Relaxed structures from a DFT study of the aqueous cleavage of the Si-O bond of SiF3-OSO2OH (a cluster model of SiO2 in sulfuric acid) by water (helped by H3PO4); 3 further explicit waters

They can include metastable forms and fragments. Learned potentials proposed many of the starting structures.

The products' complex (3 F, 12 H, 12 O, 1 P, 1 S and 1 Si atoms, singlet), relaxed in B3LYP-D4 in a continuum of water:
30
pbc="F F F"
O 1.17 -2.448 3.684
S 0.857 -1.86 2.406
O -0.338 -2.423 1.761
O 2.097 -2.264 1.483
O 0.808 -0.39 2.417
Si 0.768 2.649 -0.202
F 0.979 3.214 1.339
F -0.79 3.082 -0.246
F 1.775 3.724 -0.86
O -2.598 0.449 -0.253
O -0.739 -2.597 -0.812
P -0.012 -1.541 -1.688
O -0.802 -0.297 -1.969
O 0.313 -2.382 -2.971
O 1.349 -1.179 -0.986
O 1.253 1.112 0.135
O -1.694 0.712 2.03
O 0.547 1.988 -1.982
H 1.948 -1.974 0.548
H -2.164 0.558 0.729
H -1.893 0.154 -0.925
H -0.619 -2.514 0.189
H -3.273 -0.252 -0.213
H 0.612 -1.874 -3.747
H 1.232 0.802 1.067
H 1.384 -0.215 -0.646
H -1.637 1.648 2.28
H -0.795 0.334 2.178
H 0.272 2.622 -2.666
H -0.014 1.162 -2.079
